{"compound": "F at an interstitial site of the Σ9(221)[1-10] STGB in RuAl with the CsCl structure", "system": "solute concentration per unit boundary area: 1.25 nm⁻²", "method": "PBEsol + Landauer transport", "remark": "the same calculation in r2SCAN missed its lab check on pure metals' clean boundaries; may not be converged", "solute-induced increase in specific grain boundary resistance [fΩ m²]": 0.171, "resistance-area product [fΩ m²]": 0.990, "mean electron reflectance [%]": 57.7, "Landauer conductance divided by cross-sectional area [×10¹⁵ S/m²]": 0.5827}
{"compound": "Mo at the symmetric tilt GB in hcp Ru with boundary plane (11-22) and tilt axis [1-100]", "system": "substitutional solute on the Ru site, 1.06 atoms nm⁻²", "method": "LAK + Landauer transport", "remark": "the same calculation in r2SCAN missed its lab check on pure metals' clean boundaries; may not be converged", "solute-induced increase in specific grain boundary resistance [fΩ m²]": 0.034, "resistance-area product [fΩ m²]": 0.427, "mean electron reflectance [%]": 41.9, "Landauer conductance divided by cross-sectional area [×10¹⁵ S/m²]": 0.9799}
{"compound": "Mn solute at the Σ9 (114)[1-10] STGB in bcc Mo", "system": "substitutional solute on the Mo site, 4.75 atoms nm⁻²", "method": "PBEsol + Landauer transport", "remark": "the same calculation in r2SCAN missed its lab check on pure metals' clean boundaries; what a magnetic solute adds depends strongly on the functional; the functionals differ on the solute's moment; may not be converged; its magnetic state is unsure", "solute-induced increase in specific grain boundary resistance [fΩ m²]": 0.011, "resistance-area product [fΩ m²]": 0.850, "mean electron reflectance [%]": 51.8, "Landauer conductance divided by cross-sectional area [×10¹⁵ S/m²]": 0.6099}
{"compound": "P segregated at the fcc Ir Σ5 (210)[001] symmetric tilt GB", "system": "substitutional solute on the Ir site, 6.05 atoms nm⁻²", "method": "r2SCAN + Landauer transport", "remark": "this method missed its lab check on pure metals' clean boundaries; the solute changed the boundary's structure; may not be converged", "solute-induced increase in specific grain boundary resistance [fΩ m²]": 0.387, "resistance-area product [fΩ m²]": 0.843, "mean electron reflectance [%]": 63.4, "Landauer conductance divided by cross-sectional area [×10¹⁵ S/m²]": 0.7517}